a-Al₂O₃/bixbyite In₂O₃(001), Al atom (bonded to 4 O at 1.72 to 1.90 Å and 1 Cl at 2.43 Å; bonded to the added Cl; 0.8 Å into the amorphous Al2O3 from the interface) at an O vacancy with added Cl (charge +1; 2.1 Å into the amorphous Al2O3 from the interface) in a stack by HSE06 (remark: one small model of the interface; includes a wider rearrangement of the stack) → q_Al (IAO, ground state) 1.23 e
amorphous Al₂O₃ on an amorphous InGaZn₄O₇ substrate, Al atom (bonded to 4 O at 1.79 to 1.96 Å and 1 S at 2.29 Å; bonded to the added S; 2.2 Å into the amorphous Al2O3 from the interface) at an O vacancy with added S (charge 0; 0.1 Å into the amorphous Al2O3 from the interface) in a stack by HSE06 (remark: one small model of the interface; includes a wider rearrangement of the stack) → q_Al (IAO, ground state) 1.20 e